Computed values

[ωB97X-D3(BJ)] gaseous SiH3OCH(CH2N(CH3)2)(CH3): dipole moment = 3.66 D
[ωB97X-D3(BJ)] gaseous TiCpCl2I: dipole moment = 4.74 D
[ωB97X-D3(BJ)] gaseous Co(OSi(OH)3)Cp: dipole moment = 1.61 D
[ωB97X-D3(BJ)] gaseous Si(NH2)(OCH3)3: dipole moment = 1.17 D
[ωB97X-D3(BJ)] gaseous Rh(C2H4)2(CH3S): dipole moment = 2.53 D
[ωB97X-D3(BJ)] gaseous Ni(NH2NH)(EtCp): dipole moment = 3.38 D
[rev-vdW-DF2] gaseous Mg2(C10H18N2P)4 (C10H18N2P has SMILES CC(C)(C)c1n[n-]c(C(C)(C)C)p1), derived from the crystal (space group P21/c, 2 formula units per primitive cell), ordered approximation to a disordered crystal: dipole moment = 0.78 D, mean Mg-N bond length = 2.060 Å
[ωB97M-V without VV10//ωB97X-D3(BJ)] gaseous TiEt4, name: tetraethyltitanium: dipole moment = 0.06 D
[rev-vdW-DF2] gaseous Fe(C12H28N2)Cl2 (C12H28N2 has SMILES CN(CCN(C)C(C)(C)C)C(C)(C)C), from the crystal with space group C2/c, Z = 2 per primitive cell: dipole moment = 8.00 D, mean Fe-Cl bond length = 2.203 Å, mean Fe-N bond length = 2.233 Å
[rev-vdW-DF2] gaseous Fe(C5Me5)(C11H11) (C11H11 has SMILES Cc1ccc(C)[c-]2cccc12), from the crystal with space group P21/c, Z = 4 per primitive cell: dipole moment = 1.33 D, mean Fe-C bond length = 2.045 Å
[ωB97X-D3(BJ)] gaseous SiHI2OCH2CH3: dipole moment = 1.58 D